DFT results

4H-SiC (space group P63mc), Cl on C's site next to a vacancy of Si, 4H polytype, charge +1, spin 1, on the hexagonal site of Si and the quasi-cubic site of C, about Cs symmetry, nucleus: Cl with 3 Si at 2.26 to 2.29 Å, part of the defect, 3.05 Å from the atom with the most spin | r2SCAN on HSE06 geometries | quadrupole coupling eQVzz/h of ³⁵Cl: 20.2 MHz | net spin on the atom (in its Voronoi cell): 0.021 electrons